First-principles data

Task: estimate the r2SCAN result for ZnInGaSe2Te2 (C2) (remark: doubtful: the result may have an error that comes from the set-up or the analysis).
Answer: electron effective mass 0.18 m_0

Task: estimate the PBEsol result for AgLaSrSe₃ (P2₁/m).
Answer: electron effective mass 0.33 m_0

Q: What does PBEsol give for AgYS₂ (P2/m)?
A: The electron effective mass is 0.57 m_0.

Task: estimate the SCAN+rVV10 result for Ga₄Ca₅SrP₈ (C2).
Answer: electron effective mass 0.40 m_0

Q: What does HSE12s give for HfP2O6ClF (P3m1)?
A: The electron effective mass is 1.03 m_0.

Task: estimate the r²SCAN+D3(BJ)-ATM result for AgP₃O₈ (C2/m) (remark: doubtful: it relaxed to a cell whose proportions differ from the given one's by over 8%).
Answer: electron effective mass 0.53 m_0

Task: estimate the r²SCAN+D3(BJ) result for an isolated sheet of WMgO₄ (C2/c) (1 layer).
Answer: electron effective mass 3.11 m_0

Q: What does MS-PBEl give for RbBaHgBi (F-43m)?
A: The electron effective mass is 0.18 m_0.

Task: estimate the rVV10 result for a sheet of Mg2VI6 (C2/m) (2 layers).
Answer: electron effective mass 1.59 m_0

Task: estimate the HSEsol result for Pd₂GeO₆ (C2/m).
Answer: electron effective mass 0.96 m_0

Task: estimate the LDA result for Sc₂YLaO₈ (Cm).
Answer: electron effective mass 1.66 m_0

Task: estimate the r2SCAN result for ReK₂RbO₄ (I-4) (remark: doubtful).
Answer: electron effective mass 3.25 m_0

Task: estimate the PBEsol result for NbTaK₂O₆ (Imm2).
Answer: electron effective mass 0.42 m_0

Task: estimate the HSE06+D3(BJ) result for In2Ga4Te3S3 (Cm).
Answer: electron effective mass 0.29 m_0

Task: estimate the r2SCAN result for rhombohedral UCaO₄ (remark: doubtful).
Answer: electron effective mass 3.56 m_0

Q: What does HLE16 give for AgCuAs₂O₄ (P1)?
A: The electron effective mass is 1.42 m_0.

Task: estimate the r2SCAN result for SnCl2 (C2/m).
Answer: electron effective mass 0.46 m_0

Task: estimate the r2SCAN result for Zn₃SSe₂ (Cc).
Answer: electron effective mass 0.15 m_0

Q: What does LDA give for an isolated sheet of α-ZrI₂ (P2₁/m) (2 layers)?
A: The electron effective mass is 0.59 m_0.

Q: What does PBEsol give for In₂Ca₂SrAs₄ (C2/m) (remark: doubtful: the gap is so narrow that the bands may be inverted)?
A: The electron effective mass is 0.29 m_0.

Task: estimate the SOGGA11 result for Cu₂SrBa₃As₂O₂ (Pm) (remark: doubtful).
Answer: electron effective mass 0.91 m_0

Task: estimate the TASK result for Mg₅STe₂Se₂ (Cm).
Answer: electron effective mass 0.43 m_0

Q: What does PBEsol give for Al₂GaPSb₂ (Imm2)?
A: The electron effective mass is 0.18 m_0.

Q: What does PBEsol give for Al₂GeTe (I-42d) (remark: doubtful)?
A: The electron effective mass is 0.32 m_0.

Q: What does PBEsol give for SnIn₂SrO₆ (R-3)?
A: The electron effective mass is 0.32 m_0.

Task: estimate the SG4 result for Cu₂CaGeS₄ (I-42m).
Answer: electron effective mass 0.22 m_0

Task: estimate the r²SCAN+D3(BJ) result for SnSe₅ (C2/m).
Answer: electron effective mass 0.30 m_0

Q: What does HISS give for an isolated sheet of ordered In₀.₂₅Ga₀.₇₅Se (Cm) (2 layers)?
A: The electron effective mass is 0.16 m_0.

Q: What does HISS give for an isolated sheet of Ga₂S₃ (Cmc2₁) (2 layers) (remark: doubtful)?
A: The electron effective mass is 0.55 m_0.

Task: estimate the r2SCAN result for Ag₄TeSeS₆ (P1).
Answer: electron effective mass 0.54 m_0

Q: What does r2SCAN give for Pb4SnSeTe4 (R-3m) (remark: doubtful)?
A: The electron effective mass is 0.15 m_0.

Q: What does LDA give for Bi₄S₂TeSeCl₄ (Cm)?
A: The electron effective mass is 0.55 m_0.